We ran r²SCAN on the (210) surface of GdTiNbO6 (Pna21) and found that its ionization potential (IP) is 6.14 eV.

We ran r2SCAN+rVV10 on rhombohedral Ca2Pr3As4Br (R-3m) and found that its density is 5.25 g cm⁻³ and its formation energy ΔE_cp relative to the most competing phases is 14 meV atom⁻¹.

When triclinic PbThMo10Re2Se4S12 (P-1) (temperature: 300) is calculated with Boltzmann equation in the hybrid HSE06, the HSE06-BTE ⟨κ_l⟩ at room temperature is 1.28 W/(m·K), the κ_L along the lowest-κ direction at room temperature (HSE06, BTE) is 0.91 W/(m·K), the κ_L,max/κ_L,min at room temperature (HSE06, BTE) is 1.82, the average phonon broadening relative to mode frequency at room temperature from the BTE with the HSE06 hybrid functional is 1.21 % and the proportion of lattice thermal conductivity due to interband phonon tunnelling at room temperature (Boltzmann transport, HSE06) is 10.55 %.

We ran r2SCAN+rVV10 on cubic NiP4F12 (I-43m) and found that its ΔE_f is -2.48 eV per atom.

When the (001) surface of Rb2TlP7 (Cc) is calculated with r2SCAN+rVV10 (remark: perhaps lowered by a distortion), the surface energy γ is 0.26 J m-2.

When CaGaC3 (R-3m) is calculated with r²SCAN, the volume per atom is 13.9 Å3/atom.

We ran PBEsol on tetragonal HfAu4 (I4/m) and found that its volume per atom is 17.4 Å3/atom.

When BiVO3 (P21/c) is calculated with r2SCAN+U, the density is 8.51 g cm⁻³ and the formation energy ΔE_cp relative to the most competing phases is 57 meV atom⁻¹.